With r²SCAN, we obtain for orthorhombic titanium niobium sulfide TiNbS4 (Pmma) a ρ_calc of 3.66 g/cc, an energy relative to competing phases of 101 meV per atom, a cohesive energy Ec of 5.08 eV/atom and a N(EF) of 0.17 per eV per atom.
With r²SCAN+rVV10, we obtain for Zn3PICl2 (Pm) a ρ_calc of 3.97 g/cc, an energy relative to competing phases of 10 meV per atom and a cohesive energy Ec of 2.65 eV/atom.
With r²SCAN, we obtain for tetragonal lithium aluminum sulfide LiAlS2 (I-42d) a ρ_calc of 2.06 g/cc.
Calculations on Ni7CuP16 (P-1) with r²SCAN yield a ρ_calc of 4.53 g/cc, an energy relative to competing phases of 41 meV per atom, a cohesive energy Ec of 4.14 eV/atom and a N(EF) of 0.25 per eV per atom.
Calculations on orthorhombic As1 B1 F4 Zn2 (P2_12_12_1) with r²SCAN yield a ρ_calc of 3.81 g/cc, an energy relative to competing phases of -29 meV per atom and a cohesive energy Ec of 4.04 eV/atom.
Calculations on orthorhombic N6 Sr1 (Fddd) with r²SCAN yield a ρ_calc of 2.73 g/cc, an energy relative to competing phases of 60 meV per atom and a cohesive energy Ec of 4.59 eV/atom. In experiments on it, the density is 2.73 g/cm³.
With r²SCAN, we obtain for orthorhombic platinum gold oxide PtAuO4 (Cmmm) a ρ_calc of 11.10 g/cc, an energy relative to competing phases of 163 meV per atom, a cohesive energy Ec of 3.62 eV/atom and a N(EF) of 0.35 per eV per atom.
Calculations on cubic perovskite KPaO3 with r²SCAN+rVV10 yield a ρ_calc of 6.44 g/cc, an energy relative to competing phases of -62 meV per atom and a cohesive energy Ec of 6.66 eV/atom.
With r²SCAN+rVV10, we obtain for tetragonal lutetium zirconium antimonide Lu2ZrSb2 (P4/nmm) a ρ_calc of 8.88 g/cc, an energy relative to competing phases of 5 meV per atom, a cohesive energy Ec of 5.15 eV/atom and a N(EF) of 0.48 per eV per atom.
Calculations on hexagonal Al1 B1 Ba1 F2 O3 (P-62c) with r²SCAN yield a ρ_calc of 4.47 g/cc, an energy relative to competing phases of -22 meV per atom and a cohesive energy Ec of 6.21 eV/atom.
Calculations on trigonal palladium hafnium telluride PdHfTe2 (P3m1) with r²SCAN+rVV10 yield a ρ_calc of 8.08 g/cc, an energy relative to competing phases of 29 meV per atom and a cohesive energy Ec of 4.85 eV/atom.
Calculations on orthorhombic Co3 P5 Si1 (Pmn2_1) with PBEsol yield a ρ_calc of 5.26 g/cc and a N(EF) of 0.32 per eV per atom.